Calculated properties

r²SCAN predicts that CaBi2 in Cmcm has a cohesive energy of 2.83 eV per atom.
r²SCAN+rVV10 gives KIn(TeO3)2 in Pnma a cohesive energy of 4.11 eV per atom.
r²SCAN gives LuNi in Pnma a cohesive energy of 4.94 eV per atom.
AFQMC gives rutile-type MgH2 (on the r2SCAN structure) a cohesive energy of 2.38 eV per atom. As measured, MgH2 (P42/mnm) has a cohesive energy of 2.27 eV per atom.
r²SCAN predicts that AlV4S8 in F-43m has a cohesive energy of 4.74 eV per atom.
r²SCAN+rVV10 predicts that Gd2CuO4 in I4/mmm has a cohesive energy of 6.38 eV per atom.
r²SCAN predicts that vacancy-ordered double perovskite Cs2TeBr6 in Fm-3m has a cohesive energy of 2.53 eV per atom.
r²SCAN+rVV10 gives Rb2Cu2TiS4 in P42/mcm a cohesive energy of 4.26 eV per atom.
AFQMC gives cubic ScN (on the r2SCAN structure) a cohesive energy of 6.41 eV per atom. In the lab, it shows a cohesive energy of 6.7 eV per atom (rock-salt).
RPA predicts that rock-salt PbSe in Fm-3m (on the r2SCAN+rVV10 structure) has a cohesive energy of 3.32 eV per atom. As measured, it has a cohesive energy of 2.71 eV per atom (heats of formation).
r²SCAN gives wolframite NiWO4 a cohesive energy of 5.99 eV per atom.
r²SCAN gives Yb in Fm-3m a cohesive energy of 2.02 eV per atom. In the lab, Yb (fcc, Fm-3m) shows a cohesive energy of 152.3 kJ/mol (sublimation enthalpy at 298 K).
r²SCAN predicts that EuIrGe3 in I4mm has a cohesive energy of 4.83 eV per atom.
diffusion Monte Carlo predicts that beta-Ge3N4 (on the r2SCAN structure) has a cohesive energy of 4.70 eV per atom.
r²SCAN+rVV10 gives zircon (ZrSiO4) a cohesive energy of 7.18 eV per atom.
r²SCAN predicts that ZnAs2 in P21/c has a cohesive energy of 2.63 eV per atom.